DFT results

Compound, Case, Method, Remark, Isotropic ⁷⁵As hyperfine coupling a [MHz], Axial ⁷⁵As hyperfine coupling b (A∥ = a + 2b) [MHz]
α-gallium nitride, "(As_N–Mn_Ga) defect complex, charge 0, spin 2, about C3v symmetry, nucleus: As with 3 Ga at 2.30 Å and 1 Mn at 2.31 Å, part of the defect, 2.31 Å from the atom with the most spin", PBEsol on HSE06 geometries, the isotropic part lacks core polarization; in a test radical the isotropic part was over 25% off the all-electron value, -35.6, -12.4
zinc-blende gallium arsenide, "Pd_Ga defect, charge 0, spin 3/2, about Td symmetry, nucleus: As with 4 Ga at 2.45 to 2.46 Å, 10.12 Å from the atom with the most spin, mean of 12 alike", r2SCAN on HSE06 geometries, the ground state is unsure; the isotropic part lacks core polarization; in a test radical the isotropic part was over 25% off the all-electron value, 4.35, 0.88